First-principles data

Q: What does PBEsol ΔSCF on r2SCAN+rVV10 geometries give for an N atom (bonded to 3 C, and to W of the surface; one of 2 alike) of intact adsorbed 1,3-dimethylimidazol-2-ylidene on bare W(110) slab (surface coverage 0.88 nm⁻²) (remark: not checked against measurements)?
A: The core-level N 1s binding-energy shift (relative to N bonded to 3 C in gaseous IMe, after adding the adsorbate-free surface's work function) is -0.70 eV.

Q: What does PBEsol ΔSCF on r2SCAN+rVV10 geometries give for an N atom (in C2H6N; bonded to 2 C, and to 2 Mo of the surface) of the adsorbed product of the step Hf(NMe2)4 → Hf(NMe2)3* + NMe2* on bare Mo(110) slab (surface coverage 0.89 nm⁻²) (remark: not checked against measurements; the product may have lower forms)?
A: The N 1s core-electron binding energy shift (ΔCEBE) from N attached to 2 C and one Hf in an isolated Hf(NMe2)4 molecule after adding the work function of the surface without adsorbate is 0.29 eV.

Q: What does PBEsol ΔSCF on r2SCAN+rVV10 geometries give for an N atom (in C6H18N3Si; bonded to 2 C and Si; N-C 1.47 to 1.48 Å, N-Si 1.79 Å) of reacted SiH(NMe2)3 (split into C6H18N3Si (on Si) and H (on Ni)) on bare NiSi(010), in the setting Pnma, whose b is the shortest axis (coverage 0.89 per nm²) (remark: not checked against measurements; the thin slab distorts; the surface is metastable, as it has a lower form; other products may be lower)?
A: The N 1s binding energy shift with respect to N bound to 2 C and one Si in gaseous tris(dimethylamino)silane after addition of the adsorbate-free substrate's work function is 0.31 eV.

Q: What does r2SCAN ΔSCF give for an N atom (bonded to 1 N at 1.35 Å and 3 Ti at 1.94 to 2.20 Å; bonded to the added N; in the electrode's outer plane) at interstitial N (1.0 Å outside the electrode's outer plane) in a stack of amorphous Al2O3 sandwiched between TiN(001) electrodes with 5.2 additional O atoms/nm² (remark: atoms' shifts narrowly missed their lab check; one small model of the interface; the stack has a lower, rebuilt form; includes a wider rearrangement of the stack; atoms move off their sites)?
A: The defect-induced shift in the N 1s binding energy of the same atom is 1.39 eV.

Task: estimate the PBEsol ΔSCF on r2SCAN+rVV10 geometries result for an N atom (bonded to 2 C and Si; accepting an H bond from O) of intact adsorbed SiH3(NiPr2) on hydroxylated monoclinic HfO2 (-111) facet with 2.3 terminal OH and 2.3 μ-OH groups per nm² (surface coverage 0.76 nm⁻²) (remark: not checked against measurements).
Answer: N 1s binding energy shift relative to N bonded to 2 C and Si in gas-phase SiH3(NiPr2) -0.67 eV

Task: estimate the PBEsol ΔSCF on r2SCAN geometries result for a boron antisite on the nitrogen site (BN) in c-boron nitride (charge +2, atom: N with 4 B at 1.49 to 1.64 Å, 2.5 Å from the defect) (remark: such values missed their lab check; less sure, as charge may have moved towards the hole).
Answer: N 1s XPS chemical shift relative to the defect-free host 1.44 eV

Task: estimate the PBEsol ΔSCF on r2SCAN+rVV10 geometries result for an N atom (bonded to 2 H and C, and to Si of the surface) of intact adsorbed tBuNH2 on bare CoSi2(111), ending in a Si-Co-Si trilayer (coverage 0.91 per nm²) (remark: not checked against measurements).
Answer: core-level N 1s binding-energy shift (relative to N bonded to 2 H and C in gaseous tBuNH2, after adding the adsorbate-free surface's work function) 0.86 eV

Q: What does HSE06 ΔSCF on r2SCAN+rVV10 geometries give for an N atom (in C10H24MoN3; bonded to 2 C and Mo; accepting an H bond from O) of the adsorbed product of the step O-H* + Mo(NtBu)2(NMe2)2 → O-Mo(NtBu)2(NMe2)* + HNMe2 on hydroxylated α-Al2O3(0001) (15.3 bridging OH/nm²) (surface coverage 0.73 nm⁻²) (remark: not checked against measurements; the product may have lower forms)?
A: The core-level N 1s binding-energy shift (relative to N bonded to 2 C and Mo in gaseous Mo(NtBu)2(NMe2)2) is -0.27 eV.

Task: estimate the r2SCAN ΔSCF on r2SCAN+rVV10 geometries result for an N atom (in C6H18HfN3; bonded to 2 C and Hf, and to Ti of the surface) of the adsorbed product of the step Hf(NMe2)4 → Hf(NMe2)3* + NMe2* on clean rutile TiO2(110) (surface coverage 0.87 nm⁻²) (remark: not checked against measurements; the product may have lower forms).
Answer: N 1s XPS chemical shift vs. N bonded to 2 C and one Hf in gaseous tetrakis(dimethylamido)hafnium 0.95 eV, initial-state contribution to the N 1s core-level shift relative to N bonded to 2 C and Hf in gas-phase Hf(NMe2)4 2.47 eV and final-state contribution to the N 1s binding energy shift relative to N bonded to 2 C and Hf in gas-phase Hf(NMe2)4 -1.52 eV

Task: estimate the HSE06 ΔSCF result for an N atom (bonded to 4 Ga at 1.89 to 2.05 Å; 4.7 Å from the defect's centre; 1.2 Å into the GaN from the interface at the N face (000-1) of GaN) at an N vacancy (charge +3; 5.9 Å into the GaN from the interface at the N face (000-1) of GaN) in a stack of SiO2 on the polar faces of GaN (remark: atoms' shifts narrowly missed their lab check; one small model of the interface; not converged with the cell's size).
Answer: N 1s binding energy shift referenced to the average in the interior of defect-free GaN 0.41 eV

Task: estimate the PBEsol ΔSCF on r2SCAN+rVV10 geometries result for an N atom (in C8H24N4Ta; bonded to 2 C and Ta; N-C 1.45 to 1.46 Å, N-Ta 2.00 Å; one of 2 alike) of the adsorbed product of the step Ta(NMe2)5 → Ta(NMe2)4* + NMe2* on bare amorphous InGaZnO4 (coverage 0.86 per nm²) (remark: not checked against measurements; one small patch, and a learned potential made the glass; the product may have lower forms).
Answer: core-level N 1s binding-energy shift (relative to N bonded to 2 C and Ta in gaseous Ta(NMe2)5, the mean over its unlike such atoms) 1.00 eV

Q: What does HSE06 ΔSCF on r2SCAN geometries give for C on N's site next to Ge on Si's site in beta-Si3N4 (P63/m) (charge +1, on the N site with 3 Si at 1.73 Å, atom: N with 2 Si at 1.72 to 1.73 Å and 1 Ge at 1.82 Å, 1.8 Å from the defect) (remark: such values missed their lab check)?
A: The N 1s core-level shift relative to the same site in the perfect crystal is 0.50 eV and the N 1s core-level shift with respect to the site-averaged pristine bulk value is 0.60 eV.